DFT results

Formula  Case  Method  Remark  Harmonic wavenumber [cm-1]
amorphous SiO2 with 4.1 OH per nm²  band of the bend of OH bonded to Si (mixed with the motion of the slab's own bonds; the lower in wavenumber of 2 such; one mode per cell) at the reacting site before the step O-H* + SiCl4 → O-SiCl3* + HCl, 1.5 nm² cell  DFT (PBEsol)  such values missed their lab check in r2SCAN+rVV10; one small patch, and a learned potential made the glass; less sure, as it couples to atoms that were held  812